Simulation summary

optPBE-vdW predicts that neutral antisite Cu on the Mn sublattice in CuMnTe2 (No. 115) (32-atom supercell, elemental reference states) (remark: doubtful: it includes the strain energy of another functional's geometry) has a formation energy of 0.2 eV.

DFT-PBEsol predicts that a neutral Fe vacancy (site 2 of 4) in Fe13Ir3 (No. 123) (32-atom supercell, Ir-rich conditions) has a formation energy of 2.1 eV.

DFT (r2SCAN) gives neutral interstitial Y in YH2Cl (No. 191) (32-atom supercell, elemental reference states) a formation energy of 1.0 eV.

DFT-PBEsol predicts that a neutral Ta vacancy in YTaCo4B4 (No. 123) (40-atom supercell, elemental reference states) has a formation energy of 4.2 eV.

DFT (r2SCAN) predicts that neutral interstitial Ba in Ba2Pt6GaAs (No. 166) (30-atom supercell, elemental reference states) has a formation energy of 1.5 eV.

hybrid DFT (HSE06) predicts that a neutral S vacancy in Zn4STe3 (Amm2) (32-atom cell, from the pure elements) has a formation energy of 3.7 eV.

r²SCAN+D3(BJ) gives a neutral P vacancy (site 2 of 6) in In6AlP6As (R3m) (42-atom cell, from the pure elements) (remark: doubtful: it includes the strain energy of another functional's geometry) a formation energy of 2.9 eV.

r²SCAN+SOC predicts that neutral interstitial Zr in Zr2Zn3 (No. 127) (30-atom supercell, Zr-rich conditions) has a formation energy of 1.4 eV.

hybrid DFT (HSE06) gives a neutral Mo vacancy (next to 3 Mo, 3 Ta and 2 Ti) in Ti2TaMo3 (No. 156) (36-atom supercell, elemental reference states) (remark: doubtful: it includes the strain energy of another functional's geometry) a formation energy of 3.4 eV.

r²SCAN+SOC predicts that neutral antisite S on the Se sublattice (site 1 of 3) in Cd2Hg2SSe3 (No. 156) (32-atom supercell, elemental reference states) (remark: doubtful: it includes the strain energy of another functional's geometry) has a formation energy of -0.1 eV.

DFT (r2SCAN) gives a neutral S vacancy (site 1 of 2) in K2PdS2 (Cmc21) (30-atom cell, from the pure elements) a formation energy of 2.8 eV.

DFT-PBEsol predicts that neutral antisite Al on the Ni sublattice in NbRuNiAl (No. 119) (32-atom supercell, elemental reference states) has a formation energy of 0.3 eV.

r²SCAN+D3(BJ) predicts that neutral interstitial Rb in Rb2CdSn (No. 63) (32-atom supercell, elemental reference states) (remark: doubtful: it includes the strain energy of another functional's geometry) has a formation energy of 0.9 eV.

vdW-DF3-opt2 predicts that a neutral Al vacancy (12-fold site) in YRhAl5 (P4/mmm) (56-atom cell, from the pure elements) (remark: doubtful: it includes the strain energy of another functional's geometry) has a formation energy of 2.1 eV.

OFR2 predicts that a neutral N vacancy (next to 2 In, 3 Sc and 1 Y) in YSc4InN6 (No. 6) (24-atom supercell, elemental reference states) (remark: doubtful: it includes the strain energy of another functional's geometry) has a formation energy of 2.7 eV.

hybrid DFT (HSE06) predicts that neutral antisite Co on the Fe sublattice (next to 4 Fe, 4 Mn and 4 Ni) in MnFe4CoNi2 (No. 10) (32-atom supercell, elemental reference states) (remark: doubtful: it includes the strain energy of another functional's geometry) has a formation energy of -1.0 eV.

r²SCAN+SOC gives a neutral Mo vacancy (next to 2 Mo and 6 W) in W3Mo5 (No. 229) (32-atom supercell, W-rich conditions) (remark: doubtful: it includes the strain energy of another functional's geometry) a formation energy of 3.4 eV.

DFT-PBEsol gives a neutral Ni-on-Ga antisite in Zr2PdNiCu2Ga2 (P-4m2) (32-atom cell, from the pure elements) a formation energy of 1.1 eV.

hybrid DFT (HSE06) gives a neutral C vacancy (site 3 of 3) in Ti3Nb2Al2C3 (R3m) (40-atom cell, from the pure elements) (remark: doubtful: it includes the strain energy of another functional's geometry) a formation energy of 3.5 eV.

DFT (r2SCAN) predicts that a neutral La vacancy in LaNb2Al4 (No. 139) (28-atom supercell, elemental reference states) has a formation energy of 3.0 eV.

DFT (LDA) gives a neutral Cu vacancy (next to 3 Al and 6 Y) in YCuAl (No. 189) (27-atom supercell, elemental reference states) (remark: doubtful: it includes the strain energy of another functional's geometry) a formation energy of 1.2 eV.

vdW-DF2 gives neutral interstitial La in La2Ag4ZnAl3 (No. 21) (30-atom supercell, elemental reference states) (remark: doubtful: it includes the strain energy of another functional's geometry) a formation energy of 4.9 eV.

DFT-PBEsol predicts that a neutral Pd vacancy in ScPdNi2 (No. 123) (32-atom supercell, elemental reference states) has a formation energy of 2.3 eV.

DFT (r2SCAN) gives a neutral H interstitial in Sr3HfV2O9 (P-3m1) (30-atom cell, from the pure elements) (remark: doubtful) a formation energy of 3.2 eV.